- rhombohedral ordered InP$_{0.75}$As$_{0.25}$(11$\bar{2}$0) surface in R3m, film 4.2 angstroms in thickness: r2SCAN+D4 (remark: doubtful: it includes the strain energy of another functional's geometry) surface energy σ 0.6 J/m2
- orthorhombic Ca$_{6}$Pd$_{5}$Ag(010) surface in Cmmm, film 22.3 angstroms in thickness: SevenNet-0 (machine-learned potential) surface energy σ 0.5 J/m2